Computed values

Within r2SCAN, with independent particles, V3Te (space group Pm-3n) is found to have a film extinction coefficient at 248 nm of 2.07 and a Re(ñ) of the film at 248 nm of 1.56.
Within r²SCAN, V4W3Al (space group Pmmm) is found to have a calculated band-gap energy of 0.00 eV.
Within G0W0 from r2SCAN, InAlO3 (space group P63/mmc) (start: r²SCAN) is found to have a smallest direct energy gap from single-shot GW with r²SCAN orbitals and eigenvalues of 5.20 eV and an energy of the minimum direct gap above Eg in r²SCAN-based G₀W₀ of 0.43 eV.
zinc-blende GeC (space group F-43m) was studied in r²SCAN, where its atomic volume equals 11.9 Å3/atom.